Compound  Case  Method  Remark  Result
a-SiO2 with an OH site density of 4.1 sites/nm²  reaction [C2H5O]* + MoCl5 → Cl* + [C2H5O]MoCl4 at a full inhibitor layer of ethanol (bound by EtOH + OH* → C2H5O* + H2O; 3.4 per nm²), less one molecule per cell,, lateral cell area 1.45 nm², under 10 Pa of gas  transition-state theory on HSE06-D3(BJ)//r2SCAN+rVV10  not checked against measurements; one patch of a glass that a learned potential made; the slab has a lower form; with estimated vibrations  log10 of net reaction events per site per second at 250 °C, disregarding competing reactions -4.1; log10 of net reaction events per site per second at 400 °C, disregarding competing reactions -3.3; log10 of net reaction events per site per second at 550 °C, disregarding competing reactions -2.8
a-Si3N4 with 4.3 NH2/nm² and 4.3 NH/nm²  reaction benzaldehyde → C7H6O* (in which the surface's Si-N bond parts), lateral cell area 1.16 nm², under 10 Pa of gas  transition-state theory on rev-vdW-DF2//r2SCAN+rVV10  this method missed its lab check on sticking probabilities; its edge-sharing tetrahedra may be unusually reactive; one patch of a glass that a learned potential made; the product can fall back, so it assumes a further step that takes 1 s; the slab has a lower form  log10 of net reaction events per site per second at 150 °C, disregarding competing reactions -7.7; log10 of net reaction events per site per second at 250 °C, disregarding competing reactions -6.7; log10 of net reaction events per site per second at 350 °C, disregarding competing reactions -7.0; log10 of net reaction events per site per second at 450 °C, disregarding competing reactions -8.2